Calculations on a neutral S antisite on the W site (site 2 of 2) in trigonal Ta₂W₂S₃Se₅ (#156) (supercell of 36 atoms) with rVV10 yield an average DOS within approximately ±0.4 eV of the Fermi level of 0.436 states/eV per atom. With DFT-HSE06, we obtain for monoclinic CoPt₃CuNi₃ (#5) an average DOS within approximately ±0.4 eV of the Fermi level of 0.304 states/eV per atom, a DOS spin polarization near EF of -35.33 % and a largest on-site spin moment of 2.378 Bohr magnetons.